Simulation summary

r2SCAN+rVV10 predicts that Hf0.5Zr0.5O2 with the tetragonal P42/nmc structure (epitaxially strained to the (101) plane of the polar phase at +1% biaxial strain, in its own lowest-energy orientation, single Hf16Zr16O64 SQS) has a mean Born effective charge on Hf atoms of 5.31 e, a mean Born effective charge on Zr atoms of 5.39 e and a mean Born effective charge on O atoms of -2.67 e.